Simulation summary

crystal  symmetry  system  theory  remark  substitution energy [eV]
WMoSe3Te  P3m1  In substituting for W, 1 in 4  MACE-MPA-0+D3(BJ) (machine-learned potential)  -  2.28
AlGaO3  #148  cobalt incorporated on the gallium sublattice, 1-in-8 replacement  DFT (PBEsol)  -  3.54
ordered W0.5Mo0.5Te2  #187  antimony incorporated on the tellurium sublattice (next to 3 Mo), 1-in-16 replacement  DFT-LDA  doubtful: it includes the strain energy of another functional's geometry  0.98
ordered Ge1.5Si1.5N4  #174  sulfur incorporated on the nitrogen sublattice (next to 3 Ge), 1-in-16 replacement  WC  doubtful: it includes the strain energy of another functional's geometry  3.39
Pt3SSe5  -  nitrogen incorporated on the sulfur sublattice in a sheet, 1-in-4 replacement  DFT (PBEsol)  -  3.14
ordered LiBr0.5Cl0.5  #74  sulfur incorporated on the bromine sublattice (site 1 of 2), 1-in-8 replacement  PET-OMat-S (machine-learned potential)  -  2.20
Zn3CdMg2O6  #156  nitrogen incorporated on the oxygen sublattice (site 5 of 6), 1-in-18 replacement  DFT (PBE)  -  4.43
ordered Ge0.875Si0.125  #156  bismuth incorporated on the silicon sublattice, 1-in-4 replacement  rSCAN  doubtful: it includes the strain energy of another functional's geometry  1.19
AuKCl4  #14  zinc incorporated on the gold sublattice (site 2 of 2), 1-in-4 replacement  DFT (PBEsol)  doubtful: it includes the strain energy of another functional's geometry  -0.85
MoWNb  #156  lead incorporated on the niobium sublattice, 1-in-9 replacement  DFT (PBE)  doubtful: it includes the strain energy of another functional's geometry  3.06
PbSbS2Br  #12  chlorine incorporated on the sulfur sublattice (4-fold site), 1-in-12 replacement  DFT (r2SCAN)  -  -0.33
Ag2Ta2S3Te3  Amm2  Pb substituting for Ag, 1 in 6  DFT (r2SCAN)  doubtful: it includes the strain energy of another functional's geometry  0.51